formula; system; theory; remark; result
O-site Cl in amorphous Ga-Zn mixed oxide ([Ga]:[Zn] = 1:5); in place of an O atom that had two Ga neighbors at 1.80 and 1.82 Å and one Zn neighbor at 1.96 Å; HISS; "a learned potential made the glass; not checked against measurements; one site in one model; the ion has left its site, so it's more like an interstitial near a neutral vacancy; includes a lasting rearrangement of the glass"; transition level ε(+/−) measured down from the CBM 0.46 eV
CH3N(CH2)CH3 adsorbate on Mo(110); -; optB88-vdW//rev-vdW-DF2; the same calculation in rev-vdW-DF2 missed its lab check; energy of formation from CH4(g), NH3(g) and H2(g) 1.42 eV